Task: estimate the r²SCAN+rVV10 result for HF on the As-dimer-terminated GaAs(100)-(2×2) surface with one H on each dimer (coverage 0.78 per nm², intact).
Answer: shortest nonbonded H···As distance between adsorbate H and surface As 2.41 Å and largest change in F-H bond length on adsorption 0.017 Å